| formula | case | method | remark | result |
|---|---|---|---|---|
| amorphous Ga-Zn mixed oxide with a molar Ga-to-Zn ratio of 5:1 | Ga atom (bonded to 4 O and 1 H; to 4 O without the defect; 1.76 Å from the defect) at interstitial H (charge -1; as H on metal; nearest metals Zn at 1.6 Å, Ga at 1.8 Å, Ga at 2.7 Å, Ga at 2.8 Å and Ga at 2.8 Å) | HSE06 on r2SCAN geometries | such values missed their lab check; a learned potential made the glass; usually not the lowest form at this charge | NQCC C_Q for Ga-71 15.6 MHz |
| amorphous In-Ga mixed oxide with a molar In-to-Ga ratio of 1:5 | Ga atom (bonded to 4 O; 3.90 Å from the defect) at interstitial H (charge -1; as H on metal; nearest metals Ga at 1.6 Å, Ga at 2.3 Å, Ga at 2.4 Å, Ga at 2.8 Å and Ga at 3.0 Å) | HSE06 on r2SCAN geometries | such values missed their lab check; a learned potential made the glass; usually not the lowest form at this charge | NQCC C_Q for Ga-71 -8.7 MHz |
| amorphous In-Ga mixed oxide with a molar In-to-Ga ratio of 2:1 | Ga atom (bonded to 5 O at 1.85 to 2.29 Å), defect-free, melt-quenched sample 4 | r2SCAN | such values missed their lab check; a learned potential made the glass | NQCC C_Q for Ga-71 19.6 MHz; quadrupole asymmetry parameter η 0.78 |
| amorphous indium gallium zinc oxide with an atomic ratio of In:Ga:Zn = 3:1:1 | Ga atom (bonded to 4 O; 3.14 Å from the defect) at interstitial H (charge -1; as H on metal; nearest metals Zn at 1.7 Å, In at 1.8 Å, Zn at 2.8 Å, Ga at 3.1 Å and In at 3.2 Å) | r2SCAN | such values missed their lab check; a learned potential made the glass; usually not the lowest form at this charge | NQCC C_Q for Ga-71 15.1 MHz; quadrupole asymmetry parameter η 0.58 |
| amorphous Ga-Zn oxide (Ga:Zn = 1:2) | Ga atom (bonded to 5 O; 2.62 Å from the defect) at interstitial H (charge +1; as a hydroxyl; nearest metals Zn at 2.3 Å, Zn at 2.5 Å, Ga at 2.6 Å, Zn at 2.8 Å and Ga at 2.9 Å) | HSE06 on r2SCAN geometries | such values missed their lab check; a learned potential made the glass; includes a lasting rearrangement of the glass; the sign means little, as η is near 1 | NQCC C_Q for Ga-71 11.3 MHz |
| amorphous indium gallium zinc oxide with an atomic ratio of In:Ga:Zn = 1:2:1 | Ga atom (bonded to 4 O at 1.81 to 1.87 Å) (the higher in coupling of 2 such), defect-free, melt-quenched sample 6 | r2SCAN | such values missed their lab check; a learned potential made the glass | NQCC C_Q for Ga-71 15.7 MHz; quadrupole asymmetry parameter η 0.71 |
| amorphous indium gallium zinc oxide with an atomic ratio of In:Ga:Zn = 5:1:3 | Ga atom (bonded to 5 O; 3.48 Å from the defect) at an O vacancy holding two H (charge 0; as two H on metals; the missing O was bonded to 2 In and 2 Zn; nearest metals In at 2.1 Å, Zn at 2.3 Å, In at 2.4 Å, Zn at 2.6 Å and Zn at 3.7 Å) | LAK on r2SCAN geometries | such values missed their lab check; a learned potential made the glass | NQCC C_Q for Ga-71 9.3 MHz |
| amorphous In-Ga mixed oxide with a molar In-to-Ga ratio of 1:2 | Ga atom (with a share of the trapped electrons; neighbours O at 1.87, 1.95 and 1.97 Å; nearest metal Ga at 2.42 Å; 1.6 Å from the defect) at an O vacancy (charge 0; the missing O was bonded to 3 Ga; nearest metals Ga at 1.4 Å, Ga at 1.6 Å, Ga at 2.3 Å, In at 3.2 Å and In at 3.7 Å) | r2SCAN | such values missed their lab check; a learned potential made the glass; includes a lasting rearrangement of the glass | NQCC C_Q for Ga-71 -21.2 MHz; quadrupole asymmetry parameter η 0.84 |